Computed values

Compound & Symmetry & System & Functional & Remark & Result \\
\hline
2H-aluminum nitride & - & vacancy on the N sublattice adjacent to a Be atom occupying an Al lattice site, charge-state-specific ground-state geometry & DFT-HSE06 & not checked against measurements & relaxation volume for q = +1, EF at the VBM -1.1 Å³; V_rel (q = +1, EF = CBM) 5.9 Å³; dΔE_f/dε for (001) in-plane biaxial strain (positive in tension), q = +1, εF = 0 at the VBM 91 meV/%; dE_f/dε for uniaxial stress ∥ [100] (ε > 0 in tension, q = +1, EF = E_VBM, min. over orientations) 14 meV/%; formation energy change per unit tensile strain under [100] uniaxial stress, highest value over orientations, q = +1, EF at the valence band maximum 69 meV/% \\
amorphous InGaZnO4 cooled from the melt at 270 K/ps & - & O atom (neighbours Zn at 1.86 Å (which has 3 O), Ga at 1.92 Å (4 O), Zn at 2.14 Å (5 O), In at 2.27 Å (5 O); 3.47 Å from the defect) at an O vacancy (charge +2; the missing O was bonded to 1 In and 2 Zn; nearest metals Zn at 2.6 Å, Zn at 2.7 Å, In at 3.1 Å, Zn at 3.5 Å and Ga at 3.6 Å), broadening = 1 eV, energy calibrated to expt. ZnO peak & LAK with a full core hole on r²SCAN geometries & not checked against measurements; a learned potential made the glass; includes a lasting rearrangement of the glass & σ_peak (O K-edge absorption, 1st of 3 peaks) 0.91 Mb; absolute height of the 2nd of 3 peaks in the oxygen K-edge absorption spectrum 0.84 Mb; O K-edge XAS peak height (absolute cross section, 3rd of 3 peaks) 0.38 Mb \\
rutile titanium dioxide & P42/mnm, tetragonal & Ru atom occupying a Ti lattice site, net spin moment: 2 μB for charge 0, 1 μB for charge -1 & HSE06 + one-dimensional multiphonon theory & depends on the cell's size; such values missed their lab check badly, and real capture can be far faster & direct NMP electron capture cross section, 300 K, charge state 0 2.9e-17 cm²; direct NMP electron capture cross section, 150 K, charge state 0 2.9e-17 cm²; direct NMP electron capture cross section, 450 K, charge state 0 3.6e-17 cm²; direct multiphonon electron capture coefficient at 300 K for the defect in charge state 0 3.6e-10 cm³/s; Ea of the electron capture cross section around 300 K, defect initially in charge state 0 0.01 eV \\
hydroxylated (-111) surface of monoclinic HfO2 with 2.3 terminal and 2.3 bridging OH groups per nm² & - & N atom (in C8H19N2OW; bonded to C and W) of the adsorbed product of the step O-W(NtBu)2(NMe2)* + H2O → O-W(NtBu)2(OH)* + HNMe2 (earlier: W(NtBu)2(NMe2)2 binds at O-H and loses NMe2 as HNMe2), coverage 0.76 × 10¹⁴ cm⁻² & r²SCAN+rVV10 & the product may have lower forms & d(N–C) 1.43 Å; d(N–W) 1.75 Å; z coordinate relative to the highest non-hydrogen atom of the slab without adsorbate 2.4 Å \\